formula; system; theory; r(F-C) [Å]; vertical offset Δz from the highest non-H atom of the pre-adsorption surface [Å]
hydroxylated monoclinic ZrO2(-111), with 4.5 bridging OH per nm²; "F atom (bonded to C; one of 2 alike) of intact adsorbed hexafluorobutadiene, coverage 0.75 per nm²"; r²SCAN+rVV10; 1.31; 3.5